DFT results

hydroxyl-terminated wurtzite ZnO(0001) with bridging OH at a surface density of 5.6 nm⁻², C atom (in C2H5; bonded to 2 H and C, and to Zn of the surface) of reacted ZnEt2 (split into C2H5Zn (on O) and C2H5 (on Zn)), adsorbed at a surface density of 0.92 × 10¹⁴ per cm²
functional: HSE06 ΔSCF on r2SCAN+rVV10 geometries
remark: its lab check passed, but had no case like this; the slab has an unscreened polarization field; the slab's own field lowers the top's lines by roughly 0.2 eV against the substrate's; other products may be lower
C 1s BE (vs. E_vac of the adsorbate-free surface, one-point calibration to experiment): 286.39 eV